## α-cristobalite SiO2(101) with 4.9 single silanols per nm², etch step (*O)SnF3 + H2O(g) → *OH + SnF3(OH)(g) (H2O breaking the last Sn-O back bond; once the site has reacted with 2 HF; Sn in place of the reacting Si atom; the site also has a dative bond to *OH), 1.63 nm² cell
rev-vdW-DF2//r2SCAN+rVV10 results
remark: r2SCAN+rVV10 missed its lab check on barriers; a better way to the gas may need less; a higher saddle may lie on the way; other bonds change too; the saddle may be that of another motion
overall barrier (largest rise from any state to a later one, desorption included): 2.11 eV

## amorphous In-Zn mixed oxide with a molar In-to-Zn ratio of 1:5, Zn atom (bonded to 4 O at 1.96 to 2.03 Å), quenched, defect-free, sample ID 4
DFT (r2SCAN) results
remark: such values missed their lab check; a learned potential made the glass
quadrupole coupling C_Q of ⁶⁷Zn: -20.1 MHz
field-gradient asymmetry η: 0.41

## α-germanium selenide, silver on the germanium site (Ag$_\text{Ge}$)
r2SCAN+rVV10 results
distance from the Ag atom to its nearest neighbour, Se (charge -1): 2.77 Å
displacement of the Ag atom from the lattice site (charge -1): 0.72 Å

## rutile tin dioxide (space group P4$_2$/mnm), indium on the tin site (In$_\text{Sn}$), charge 0, spin 1/2, about Cs symmetry, nucleus: Sn with 6 O at 1.99 to 2.15 Å, 2.15 Å from the atom with the most spin
r2SCAN on HSE06 geometries results
remark: the isotropic part lacks core polarization
isotropic ¹¹⁹Sn hyperfine coupling a: 130 MHz
axial ¹¹⁹Sn hyperfine coupling b (A∥ = a + 2b): 4.11 MHz

## Ti diffusion in the Cu bulk
DFT (PBEsol) results
remark: the same calculation in r2SCAN missed its lab check
energy of the substitutional Ti above the most stable state of Ti there: 0.00 eV
energy of the pair of substitutional Ti and a vacancy on Cu sites above the most stable state of Ti there: 1.23 eV

## hexagonal beryllium oxide (space group P6$_3$mc), B4 structure, tensile axis ∥ [10-10], uniaxial stress state
DFT (r2SCAN) results
distance between the Be-O neighbours that the load stretches most (at 0% tensile strain): 1.645 Å
distance between the Be-O neighbours that the load stretches most (at 1% tensile strain): 1.654 Å
distance between the Be-O neighbours that the load stretches most (at 2.5% tensile strain): 1.670 Å
distance between the Be-O neighbours that the load stretches most (at 5% tensile strain): 1.700 Å
distance between the Be-O neighbours that the load stretches most (at 7.5% tensile strain): 1.735 Å
distance between the Be-O neighbours that the load stretches most (at 10% tensile strain): 1.777 Å

## Ge(111), with one H on each top Ge atom, after replacing 0.8 H per nm² by Br, reaction H(surface) + 1/2 Br2(g) → Br(surface) + 1/2 H2(g), 1.25 nm² cell
RPBE//r2SCAN+rVV10 results
remark: r2SCAN+rVV10 missed its lab check on metals
mean reaction energy (from zero up to this coverage): -1.20 eV

## Mo (space group Im-3m), Cu-F pair (Cu on Mo's site and F off-centre on a vacant Mo site), 108-site supercell, 3.72 Å apart, on lattice sites 4.46 Å apart, sharing 3 host neighbours, F beside 5 Mo
RPBE on rescaled r2SCAN geometries results
remark: the same calculation in r2SCAN missed its lab check on indium's pairs in Cu and Ag; may include binding to the vacancy beside F; the interaction reaches far, so further shells and periodic images may matter
binding energy (positive if they attract): 0.069 eV

## gallium arsenide, boron on the gallium site complexed with the gallium vacancy (B$_\text{Ga}$–V$_\text{Ga}$), charge -2, spin 1/2, about Cs symmetry, nucleus: Ga with 4 As at 2.45 to 2.49 Å, 5.76 Å from the atom with the most spin
hybrid DFT (HSE06) results
remark: the isotropic part lacks core polarization
isotropic ⁶⁹Ga hyperfine coupling a: 35.7 MHz
axial ⁶⁹Ga hyperfine coupling b (A∥ = a + 2b): 5.83 MHz

## B absorbed interstitially just under the Si-terminated PtSi(011) surface, b<a<c axes, B at 1.3 atoms per nm², lowest-energy site in the 2.37–4.73 Å depth range
r2SCAN+rVV10 on rescaled rev-vdW-DF2 geometries results
remark: the same calculation in rev-vdW-DF2 missed its lab check on pure metals; a host atom moved far off its site
absorption energy (B taken from gaseous BH3 minus 3/2 H2, negative if exothermic): 1.33 eV

## the aqueous cleavage of the Ge-Si bond of Ge(SiH3)2F-SiH3 (a cluster model of SiGe) by OH⁻, 3 further explicit waters, etchant at 1 mol/L, associative path
LC-ωPBE-D3(BJ)/SMD//B3LYP-D4 results
remark: this method missed its lab check; the change with temperature is unreliable; ωB97M-V's barriers for Ge and SiGe are far above those from measured etch rates
log10 of the Eyring rate per bond in s⁻¹ (80 °C, 1 mol/L of etchant): -5.4

## Ir(CH$_2$CHCH$_2$)(CO)$_2$ adsorbate on Ir(100)
rev-vdW-DF2 results
net Bader charge on the adsorbate: -0.15 e
work function change on adsorption (one adsorbate per 1.19 nm²): -0.32 eV
highest harmonic wavenumber of the adsorbate: 3014 cm-1

## cubic zirconium nitride (space group Fm-3m), He trapped at a vacancy of N, helium with 3 Zr and 3 N in its coordination shell
r2SCAN+rVV10 on rescaled r2SCAN geometries results
remark: not checked against measurements
binding energy of interstitial He to the vacancy (positive if they attract, without zero-point energy): 0.82 eV
binding energy of interstitial He to the vacancy (positive if they attract, with zero-point energy from r2SCAN): 0.85 eV

## tetragonal zirconium trialuminide (space group I4/mmm), free-standing 3.66 nm thick (001) film, D0₂₃, 25 atomic layers, symmetric Al termination, cleaved 2.14 Å above the next Al–Zr plane
PBEsol on rescaled r2SCAN geometries results
remark: this method missed its lab check on elements' work functions
work function: 4.20 eV

## reaction Rh(EtCp)(chd)* + O* → Rh(chd)* + cyclo[C(CH2CH3)(O)CHCHCHCH]* on Rh(211) precovered with 7.9 O per nm², 1.78 nm² cell, chd: 1,3-cyclohexadiene
RPBE//rev-vdW-DF2 results
remark: the surface itself rearranges; the layer rearranges into a higher form than its reference, and a lower one may exist; DFT didn't follow the whole path; the clean surface's cell may differ in width; the clean surface's value is doubtful; it binds differently on the clean surface
energy of the transition state less that on the clean surface, both relative to the gas: 2.65 eV

## the reaction TaF5* → TaF4* + F* on Si-terminated TaSi2(10-12) precovered with 6.5 I per nm², 1.53 nm² cell
r2SCAN+rVV10//rev-vdW-DF2 results
remark: the same calculation in rev-vdW-DF2 missed its lab check on clean surfaces' barriers; the search may have missed a lower arrangement of the layer; it binds differently on the clean surface
energy of the transition state less that on the clean surface, both relative to the gas: 1.48 eV